Simulation summary

Q: What does PET-MAD-S 1.6 (machine-learned potential) give for AlInGa2Sb4 (P-4m2, no. 115) (ε_biax = -1% in the (100) plane)?
A: The E(ε) − E(0) is 1.915 meV/atom and the half-trace of the in-plane stress tensor (compression negative) is -1.003 GPa.

Task: estimate the PET-OMat-S (machine-learned potential) result for CdZn3S3Se (P3m1, no. 156) (+4.5% (0001) biaxial strain, out-of-plane dimension fixed).
Answer: E(ε) − E(0) 35.62 meV/atom and half-trace of the in-plane stress tensor (compression negative) 5.084 GPa

Q: What does PET-OMAD-S (machine-learned potential) give for β-LiAl (+1% [001] uniaxial strain)?
A: The E(ε) − E(0) is 0.201 meV/atom and the uniaxial stress (+ tensile, − compressive) is 0.411 GPa.

Q: What does r²SCAN give for Ge3N4 (P31c, no. 159) (+2% (0001) biaxial strain, out-of-plane dimension fixed)?
A: The E(ε) − E(0) is 12.52 meV/atom and the half-trace of the in-plane stress tensor (compression negative) is 8.275 GPa.

Q: What does RPBE give for MgGeN2 (P3m1) (+3% biaxial strain in the (0001) plane, other dimensions held)?
A: The E(ε) − E(0) is 19.09 meV/atom and the half-trace of the in-plane stress tensor (compression negative) is 7.253 GPa.

Q: What does MACE-MPA-0 (machine-learned potential) give for HfMo3N4 (P2/m, no. 10) (ε_biax = -3% in the (001) plane)?
A: The E(ε) − E(0) is 38.53 meV/atom and the half-trace of the in-plane stress tensor (compression negative) is -20.94 GPa.

Task: estimate the GGA-PBEsol result for Ba3CdF8 (Pm, no. 6) (+2.4% [100] uniaxial strain).
Answer: E(ε) − E(0) 1.478 meV/atom and uniaxial stress (+ tensile, − compressive) 1.426 GPa

Q: What does GGA-PBEsol give for Ga2AlP3 (Imm2) (+4.5% shear strain between [001] and [100]) (remark: doubtful: it includes the strain energy of another functional's geometry)?
A: The E(ε) − E(0) is 7.998 meV/atom.

Task: estimate the PBE+D3(BJ) result for CuAu-ordered Ga2PAs (+1% [001] uniaxial strain).
Answer: E(ε) − E(0) 0.586 meV/atom and uniaxial stress (+ tensile, − compressive) 0.875 GPa

Q: What does PET-OMat-S (machine-learned potential) give for MnFe3 (Pmm2) (-1.6% biaxial strain in the (010) plane)?
A: The E(ε) − E(0) is 10.21 meV/atom and the half-trace of the in-plane stress tensor (compression negative) is -10.06 GPa.

Q: What does rev-vdW-DF2 give for CdGe2I6 (P-3m1, no. 164) (ε_biax = +2% in the (0001) plane)?
A: The E(ε) − E(0) is 3.882 meV/atom and the half-trace of the in-plane stress tensor (compression negative) is 0.851 GPa.

Task: estimate the MACE-MPA-0 (machine-learned potential) result for TiMo2 (Fmmm, no. 69) (+1.5% (010) biaxial strain, out-of-plane dimension fixed).
Answer: E(ε) − E(0) 10.35 meV/atom and half-trace of the in-plane stress tensor (compression negative) 6.681 GPa